| formula | symmetry | system | method | remark | result | lab value |
|---|---|---|---|---|---|---|
| rutile zinc(II) fluoride | - | - | DFT-PBEsol | - | B0 113 GPa | bulk modulus = 105.2 GPa (adiabatic) |
| AgLi | I4₁/amd, tetragonal | at the lattice parameters of AgAl | DFT-r2SCAN | - | DOS within ~0.2 eV of EF 0.317 states/eV per atom; average electron speed at the Fermi level 9.097 10⁵ m/s | - |
| KZnAs | P-6m2, hexagonal | - | SCAN | - | harmonic average of the effective mass of holes over crystal directions 0.170 mₑ | - |
| niobium monophosphide (NbP) | P-6m2, hexagonal | - | DFT (LDA) | - | in-plane ρ0 × λ (⊥ c) 41.90 10⁻¹⁶ Ω m²; product of resistivity and electron mean free path along the c direction 28.63 10⁻¹⁶ Ω m² | - |
| HfZr₂TiN₄ | P4/mmm, tetragonal | - | PET-OMat-S (machine-learned potential) | - | formation enthalpy -1.77 eV/atom | - |
| LaAlSi | P-6m2 | on the lattice of SrAlSi | DFT-PBE | doubtful | DOS within ~0.2 eV of EF 0.319 states/eV per atom | - |
| PtCu3 | Pm-3m | - | PBE+SOC | - | DOS within ~0.2 eV of EF 0.468 states/eV per atom | - |
| columbium (Nb) | - | biaxial ε∥ = +1.5%, (001) plane | DFT-PBEsol | doubtful | strain energy per atom 5.891 meV atom⁻¹ | - |
| Ta₃VC₄ | Cmmm, orthorhombic | - | DFT-r2SCAN | without LO-TO splitting | top zone-centre optical mode 746 cm^-1 | - |
| heazlewoodite (trinickel disulphide) | - | - | DFT (LDA) | - | formation enthalpy -0.57 eV/atom | formation enthalpy = -203 kJ/mol (trigonal, 298 K) |
| rubidium azide (RbN₃) | R-3m, rhombohedral | - | DFT-PBEsol | - | Hill shear modulus 3.89 GPa; aggregate Young's modulus Y (VRH) 10.79 GPa; c11 19.56 GPa; c12 9.47 GPa; c13 14.44 GPa | - |
| alpha-ditantalum carbide | - | - | DFT-r2SCAN | - | electron-phonon resistivity at 300 K 14.0 uOhm cm | resistivity = 49 μΩ cm (293 K) |
| germanium(II) sulfide (GeS) | R3m, rhombohedral | - | DFT-PBEsol | - | c44 54.80 GPa; ν (Hill average) 0.203; longitudinal sound speed in the polycrystalline material 4.808 km/s; shear sound speed (polycrystalline) 2.934 km/s; elastic-constant Debye temperature TD 359.4 K | - |
| Ta₂TiC₃ | I4/mmm, tetragonal | - | DFT-PBEsol | - | ρ 11.60 g/cm^3; average distance from each atom to its closest neighbor 2.162 angstrom; unit-cell parameter a 3.113 angstrom; lattice constant c 13.17 angstrom; Ti-site bond length averaged over the 6 nearest neighbours 2.192 angstrom | - |
| GaScIn₂N₄ | I-4m2, tetragonal | - | DFT-PBEsol | doubtful: the gap is so narrow that the bands may be crossed or inverted | computed electronic band gap 0.07 eV | - |
| NaAu₂ | P6/mmm, hexagonal | - | DFT-r2SCAN | - | DOS within ~0.2 eV of EF 0.226 states/eV per atom; average electron speed at the Fermi level 13.47 10⁵ m/s | - |